Computed values

Within MS2, Cu2Sc (space group I4/mmm, tetragonal) is found to have a lattice parameter a of 3.258 Å and a c-axis lattice parameter of 8.330 Å.